With GGA-PBEsol, we obtain for the (110) surface plane of ZnGaBi (F-43m) (18.6 Å thick film) a surface energy of 0.52 J/m².